First-principles data

Within r2SCAN meta-GGA, the (-311) surface of CaLu7Bi8O32 (P1) (remark: may be polar) is found to have a γ_surf of 0.9 J m-2.
Y3Si5(101) surface (Fdd2, orthorhombic) was studied in r2SCAN meta-GGA, where its γ_surf equals 1.1 J m-2.
ZnGa2O4(10-11) surface (R-3, rhombohedral) was studied in r2SCAN meta-GGA, where its γ_surf equals 1.3 J m-2.
TlB15As8P8(10-1) surface (C2, monoclinic) was studied in r2SCAN meta-GGA, where its γ_surf equals 1.4 J m-2.